Simulation summary

Within PBE, ordered Al$_{0.5}$Ga$_{0.5}$N (space group P$\bar{3}$m1, trigonal) (4 + 4 superlattice) is found to have a ρ$_{calc}$ of 4.772 g/cm^3, an average nearest-neighbor distance of 1.915 Å, a lattice parameter a of 3.316 Å, a unit-cell parameter c of 18.23 Å, an average distance d$_{avg}$ from Al to the 5 nearest atoms of 2.001 Å and an average distance d$_{avg}$ from Ga to the 5 nearest atoms of 2.120 Å.